With r2SCAN, we obtain for Sc(In)^{0} in ScIrCoIn [F-43m, #216] (32-atom host supercell) (remark: doubtful) a density of states within about 0.4 eV of the Fermi energy of 0.369 states/eV per atom.
With HSE06, we obtain for a neutral Cu-on-Ag antisite in AgCuAl3 [I4mm] (45-atom cell) (remark: doubtful) a density of states within about 0.4 eV of the Fermi energy of 0.277 states/eV per atom.
With PBEsol, we obtain for Mg(Cr) (12-fold site) in A15 Cr (12.5% Mg doping) a density of states within about 0.4 eV of the Fermi energy of 0.862 states/eV per atom.
With GAM, we obtain for v(La)^{0} in La2Ni3P4 [P-4m2, #115] (36-atom host supercell) a density of states within about 0.4 eV of the Fermi energy of 0.530 states/eV per atom.
With LDA, we obtain for Y2ScRh3 [P4/mmm, #123] a density of states within about 0.4 eV of the Fermi energy of 0.489 states/eV per atom.
With r2SCAN, we obtain for Nb(Mo) in D019 MoIr3 (16.7% Nb doping) a density of states within about 0.4 eV of the Fermi energy of 0.559 states/eV per atom.
With r2SCAN+SOC, we obtain for v(Ir)^{0} in YIrGe [Pnma, #62] (24-atom host supercell) a density of states within about 0.4 eV of the Fermi energy of 0.435 states/eV per atom.
With HSEsol, we obtain for Co(Ni) in RuPt2NiAl4 [I4/mmm, #139] (1/4 substitution) a density of states within about 0.4 eV of the Fermi energy of 0.237 states/eV per atom.
With r2SCAN+SOC, we obtain for v(Zr)^{0} (site 5 of 5) in HfZr12Al3 [P4/mmm, #123] (32-atom host supercell) a density of states within about 0.4 eV of the Fermi energy of 1.023 states/eV per atom.
With r2SCAN+SOC, we obtain for Mn3FeB4 [Pm, #6] a density of states within about 0.4 eV of the Fermi energy of 0.349 states/eV per atom, a highest spin moment of any atom of 2.409 μB and a largest single-atom μ_orb (magnitude) of 0.033 μB.
Calculations on SrCu3Si2 [P6_3/mmc, #194] with PBEsol yield a density of states within about 0.4 eV of the Fermi energy of 0.360 states/eV per atom, a modulus of rigidity (Hill average) of 40.07 GPa, a Young's modulus (Voigt–Reuss–Hill average) of 104.7 GPa, an elastic stiffness c11 of 166.1 GPa, an elastic stiffness c12 of 107.9 GPa and an elastic stiffness c13 of 39.99 GPa.
With r2SCAN, we obtain for Ru(La)^{0} in La2RuPd [Fm-3m, #225] (32-atom host supercell) a density of states within about 0.4 eV of the Fermi energy of 0.638 states/eV per atom.
With BEEF-vdW, we obtain for TaNb6Ru7 [C2/m, #12] a density of states within about 0.4 eV of the Fermi energy of 0.586 states/eV per atom.
Calculations on MoVS3Se [Pmm2, #25] with LDA yield a density of states within about 0.4 eV of the Fermi energy of 0.559 states/eV per atom.
Calculations on Mg2Sc6CO [Fm-3m, #225] with r2SCAN yield a density of states within about 0.4 eV of the Fermi energy of 0.786 states/eV per atom.
Calculations on W2Ru3Co3 [P-6m2] with mBEEF yield a density of states within about 0.4 eV of the Fermi energy of 0.757 states/eV per atom.